DFT results

Formula & System & Theory & Remark & Core-level C 1s binding energy (from the vacuum level of the adsorbate-free surface, calibrated to one measured line) [eV] \\
\hline
bare Ge(100), with buckled dimers (p(2×2)) & C atom (bonded to 3 H and Ga; one of 3 alike) of intact adsorbed GaMe3, coverage 0.78 per nm² & HSE06 ΔSCF on r²SCAN+rVV10 geometries & its lab check passed, but had no case like this; at best metastable, as a reacted form is lower & 287.37 \\
hydroxylated monoclinic ZrO$_{2}$($\bar{1}$11) surface (4.5 bridging OH/nm²) & C atom (in C4H12N2Zr; bonded to 3 H and N; one of 4 alike) of the adsorbed product of the step O-H* + O-Zr(NMe2)3* → (O)2Zr(NMe2)2* + HNMe2 (earlier: Zr(NMe2)4 binds at O-H and loses NMe2 as HNMe2), adsorbate coverage of 0.75 per nm² & HSE06 ΔSCF on r²SCAN+rVV10 geometries & its lab check passed, but had no case like this; the product may have lower forms & 290.09 \\
hydroxylated monoclinic HfO$_{2}$(001) surface (7.6 bridging OH/nm²) & C atom (in C11H24N3Zr; bonded to 3 H and N; one of 5 alike) of reacted ZrCp(NMe2)3 (turned into C11H24N3Zr (with H from the slab, on Hf and O)), adsorbate coverage of 0.95 per nm² & PBEsol ΔSCF on r²SCAN+rVV10 geometries & its lab check passed, but had no case like this; other products may be lower & 290.71 \\
AlN(0001) with 3/4 ML of F (1 ML = one per top-layer Al atom) & C atom (bonded to 3 H and Ga) of intact adsorbed GaMe3, adsorbate coverage of 1.00 per nm² & HSE06 ΔSCF on r²SCAN+rVV10 geometries & its lab check passed, but had no case like this; the slab has an unscreened polarization field; the slab's own field lowers the top's lines by roughly 0.55 eV against the substrate's; at best metastable, as a reacted form is lower; a bond of the surface opens & 289.55 \\